Computed values

SnMo3SiN5 (P-3); r2SCAN+rVV10; volume 11.7 Å³/atom